First-principles data

crystal & space group & functional & calculated band gap [eV] \\
\hline
Li$_{4}$ZnCuAl$_{2}$ & No. 65 & LDA & 0.00 \\
YHfNbO$_{6}$ & No. 163 & HSE06 & 5.24 \\